Computed values

Q: What does HSE06 give for Hf substituting for Sc in YScPt2 (Fm-3m) (1 in 8) (remark: doubtful: it includes the strain energy of another functional's geometry)?
A: The substitutional energy is 0.56 eV.

Task: estimate the HSE06 result for Ta replacing Mo in wurtzite-derived MoN<sub>4</sub>Zn<sub>3</sub> (1/4 substitution).
Answer: calculated largest gap near E<sub>F</sub> 3.152 eV and calculated HOMO-LUMO energy gap ΔE<sub>HL</sub> 0.000 eV

Task: estimate the HSE06+D3(BJ) result for Mo<sub>2</sub>SSe<sub>7</sub>TiW (#1) (middle impurity pair).
Answer: density of states within about 0.4 eV of the Fermi energy 0.194 states/eV per atom

Q: What does HISS give for the (100) surface of Pt4In (I4/m) (6.3 Å film) (remark: doubtful: it includes the strain energy of another functional's geometry)?
A: The surface energy per unit area is 1.77 J/m2.